formula	case	functional	remark	result
bare monoclinic ZrO2(-111)	C atom (bonded to 2 C and F) of intact adsorbed hexafluorobutadiene, coverage 0.75 per nm²	HSE06 ΔSCF on r²SCAN+rVV10 geometries	not checked against measurements; at best metastable, as a reacted form is lower	C 1s ΔBE relative to C bonded to 2 C and F in the isolated gas-phase C4F6 molecule -1.88 eV
Ru(0001), with a quarter layer of O in hcp hollows (2×2)	C atom (in C12H9Co2O6; bonded to O and Co, and to 3 Ru of the surface; one of 2 alike) of reacted dicobalt hexacarbonyl tert-butylacetylene (split into C12H9Co2O6 (on O and Ru) and H (on Ru)), coverage 0.57 per nm²	r²SCAN ΔSCF on r²SCAN+rVV10 geometries	not checked against measurements; other products may be lower	core-level C 1s binding-energy shift (relative to C bonded to O and Co in gaseous CCTBA, a mean over 6 such atoms, after adding the adsorbate-free surface's work function) -2.71 eV; initial-state part of the C 1s shift (relative to C bonded to O and Co in gaseous CCTBA, a mean over 6 such atoms, after adding the adsorbate-free surface's work function) 0.38 eV; final-state (screening) part of the C 1s shift (relative to C bonded to O and Co in gaseous CCTBA, a mean over 6 such atoms, after adding the adsorbate-free surface's work function) -3.09 eV
bare W(110)	C atom (bonded to 2 H and 2 C) of intact adsorbed Si(nPr)Cl3, coverage 0.88 per nm²	r²SCAN ΔSCF on r²SCAN+rVV10 geometries	not checked against measurements; at best metastable, as a reacted form is lower	core-level C 1s binding-energy shift (relative to C bonded to 2 H and 2 C in gaseous Si(nPr)Cl3, after adding the adsorbate-free surface's work function) -0.88 eV; initial-state part of the C 1s shift (relative to C bonded to 2 H and 2 C in gaseous Si(nPr)Cl3, after adding the adsorbate-free surface's work function) 0.91 eV; final-state (screening) part of the C 1s shift (relative to C bonded to 2 H and 2 C in gaseous Si(nPr)Cl3, after adding the adsorbate-free surface's work function) -1.79 eV
clean GaN(10-10)	C atom (in C5HF6O2; bonded to 3 F and C; C-F 1.34 to 1.35 Å, C-C 1.56 Å) of reacted hexafluoroacetylacetone (enol) (split into C5HF6O2 (on Ga and N) and H (on N)), coverage 1.01 per nm²	r²SCAN ΔSCF on r²SCAN+rVV10 geometries	not checked against measurements; other products may be lower	shift in C 1s binding energy from that of C bonded to 3 F and C in hexafluoroacetylacetone vapor (1.32, 1.34, 1.35 and 1.54 Å from its non-hydrogen neighbors) -2.25 eV; initial-state part of the C 1s shift (relative to C bonded to 3 F and C in gaseous Hhfac, 1.32, 1.34, 1.35 and 1.54 Å from its heavy neighbours) -0.70 eV; final-state (screening) part of the C 1s shift (relative to C bonded to 3 F and C in gaseous Hhfac, 1.32, 1.34, 1.35 and 1.54 Å from its heavy neighbours) -1.55 eV